DFT results

| crystal | symmetry | system | theory | remark | result |
|---|---|---|---|---|---|
| TiCoNi₂Ge₂ | P4mm, #99 | - | r²SCAN-L | doubtful: it includes the strain energy of another functional's geometry | heat of formation -0.27 eV atom⁻¹ |
| ordered Cs₀.₇₅K₀.₂₅O₂ | C2, #5 | - | r²SCAN | - | V/N 20.8 Å³/atom |
| V2TaC2 | C2/c | - | PBEsol | - | Debye temperature from elastic constants 573.1 K |
| Fe₃Cu₅ | P2/m, #10 | at 16 gigapascals | PBEsol | doubtful | longest Fe–neighbour distance in the first coordination sphere 2.518 Å; change in cell volume -7.611 % |
| SnZnSeTe | Cc | - | PET-OMAD-S (machine-learned potential) | - | lowest optical phonon frequency at Γ (imaginary shown as negative) 40.39 cm⁻¹ |
| Ca₂MgNi₄Ga₃ | P4̄m2, #115 | - | SevenNet-0 (machine-learned potential) | - | V/N 17.2 Å³/atom |
| Fe₃Co₄Ni₅ | P4/mmm, #123 | - | LAK | - | magnetization M 1.63 μ_B/atom |
| Hf₃SSeTe₄ | P3m1, #156 | (0001) biaxial strain, ε∥ = +1.6%, ε⊥ = 0 | r²SCAN+D3(BJ) | - | average nearest-neighbor distance ⟨dNN⟩ 2.769 Å; minimum first-shell distance around Hf 2.572 Å; longest Hf–neighbour distance in the first coordination sphere 2.894 Å |